{"formula": "polar o-phase (Pca21) HfO2 (111) film with 6 layers of metal ions and vacuum on both sides", "case": "polar axis c, with 1 × (OH⁻ added on the positive face and H⁺ added on the negative face), doped with 1 Ti for Hf per 45 Å² cell, dopants in the middle layers", "xc": "one-shot HSE06 on r²SCAN+rVV10 orbitals and geometries", "remark": "not checked against measurements", "solution energy with chemical potentials set by rutile TiO2 and m-HfO2 [eV per Ti]": 0.461}